| compound | symmetry | system | method | remark | E_f [eV] |
|---|---|---|---|---|---|
| CuAl₃ | P4/mmm | neutral Al_Cu, 32-atom cell, Cu-rich | PET-OMAD-S (machine-learned potential) | - | 0.88 |
| Ba₃TaTi₂O₉ | P4/mmm | neutral v_O (site 4 of 4), 30-atom cell, from the pure elements | DFT (LDA) | doubtful: it includes the strain energy of another functional's geometry | 6.60 |
| HfGeO₄ | I4₁/a | neutral v_O, 24-atom cell, from the pure elements | MACE-MPA-0 (machine-learned potential) | - | 4.21 |
| Hf2GeSiO8 | I-4 | neutral Si-on-Hf antisite (site 1 of 2), 24-atom cell, from the pure elements | DFT-PBEsol | doubtful | 5.75 |